Simulation summary

When monoclinic ordered Ta0.5Nb0.5WS0.5Se3.5 (space group Pm, #6) is calculated with LDA, the density of states within about 0.4 eV of the Fermi level is 0.358 states/eV per atom.
We ran LDA on S_{B} in tetragonal nickel boride Ni2B (space group I4/mcm, #140) (with 12.5% sulfur) and found that its density of states within about 0.4 eV of the Fermi level is 0.551 states/eV per atom.
When Rh_{i}^{0} in Rh (relative to the pure elements, supercell of 27 atoms) is calculated with PBE, the formation energy is 7.63 eV.
We ran r2SCAN+rVV10 on GeSiN2O (space group Cm) and found that its volume is 12.7 Å³ per atom.
We ran PET-MAD-S 1.6 (machine-learned potential) on Vac_{S}^{0} in tetragonal ordered CdSe0.5S0.5 (space group P-4m2, #115) (relative to the pure elements, supercell of 32 atoms) and found that its formation energy is 3.07 eV.
When the cubic Mo4GaS8(001) surface (t_film = 14.5 Å) is calculated with AM05 (remark: doubtful: it includes the strain energy of another functional's geometry), the surface energy is 0.50 J/m².
We ran RPBE on the gamma''-FeN(110) surface (t_film = 7.4 Å) (remark: doubtful) and found that its density of states within about 0.2 eV of the Fermi level is 0.538 states/eV per atom.
When the trigonal ordered Mg0.5Zn0.5O(11-20) surface (space group P3m1, #156) (t_film = 4.9 Å) is calculated with LDA, the electron affinity is 3.60 eV.
We ran PBEsol on N_{i}^{0} in tetragonal Cu3Au5 intermetallic (space group I4/mmm, #139) (32-atom supercell, Au-rich conditions) and found that its formation energy is 2.69 eV.
When the hexagonal vanadium germanide VGe2(0001) surface (space group P6222, #180) (t_film = 6.6 Å) is calculated with PBEsol, the mean distance to the nearest neighbour is 2.566 Å, the distance between the film's outermost nuclei is 4.617 Å and the shortest distance between two atoms is 2.480 Å.
We ran PBEsol on RuRh3 (space group Pm-3m) and found that its formation energy is 0.04 eV per atom.
When Ga substituting for Sn in rhombohedral K2Sn2O3 (space group R-3m) (1 in 8) is calculated with PBE, the lattice constant a is 6.122 Å, the lattice constant c is 14.46 Å, the mean distance from the doped site to its 3 nearest neighbours is 1.891 Å and the change in volume per atom is -0.810 %.
We ran PET-OMat-S (machine-learned potential) on cubic Ge7C (space group P-43m, #215) and found that its volume is 20.5 Å³ per atom.
We ran r²SCAN on the (100) surface of NbNi3 (space group Pmmn) (8.5 Å film) and found that its work function is 4.77 eV.
We ran r²SCAN on Zr substituting for Nb in A15 Nb3Sn (space group Pm-3n) (8.33% Zr) (remark: doubtful: the average over energy may be far from the value at the Fermi level itself, and can even change the other way) and found that its density of states within about 0.4 eV of the Fermi level is 1.119 states/eV per atom.
We ran PBEsol on the monoclinic ordered Ta0.5Nb0.5Al3(010) surface (space group C2/m, #12) (t_film = 5.7 Å) and found that its surface energy is 2.20 J/m².
We ran PBE on Mn_{Sb} (site 2 of 2) in trigonal GeSb4Te7 (sublattice concentration 1/12) (remark: doubtful: the moment doesn't fit the electron count, so bands are partly filled on this k-mesh) and found that its net spin moment of the cell is 4.157 μB and its largest spin moment on one atom is 4.300 μB.
When tetragonal GeSi5 (space group I-4m2, #119) is calculated with LDA, the calculated widest gap near the Fermi level is 0.553 eV and the calculated gap between filled and empty levels is 0.553 eV.
When Vac_{C}^{0} (4-fold site) in rhombohedral gallium carbide Ga4C3 (space group R-3m, #166) (28-atom supercell, C-rich conditions) is calculated with PET-MAD-S 1.6 (machine-learned potential), the formation energy is 0.57 eV.
We ran PET-MAD-S 1.6+D3(BJ) (machine-learned potential) on a 2D slab of orthorhombic ordered InOCl0.5Br0.5 (space group Pmm2, #25) (1L nanosheet) and found that its cleavage energy is 0.23 J/m².
When the trigonal indium gallium aluminum antimonide InGaAlSb3(11-20) surface (space group P3m1, #156) (t_film = 4.4 Å) is calculated with SCAN, the electron affinity is 3.81 eV.
We ran LDA on the B2 YCu(110) surface (t_film = 4.8 Å) and found that its density of states within about 0.2 eV of the Fermi level is 1.171 states/eV per atom.
When the (100) surface of orthorhombic CoFe intermetallic (space group Cmmm, #65) (t_film = 4.2 Å) is calculated with PBEsol, the mean distance to the nearest neighbour is 2.373 Å, the distance between the film's outermost nuclei is 2.704 Å and the shortest distance between two atoms is 2.360 Å.
We ran r²SCAN on hexagonal yttrium scandium boride Y3ScB8 (space group P6/mmm, #191) and found that its volume is 11.7 Å³ per atom.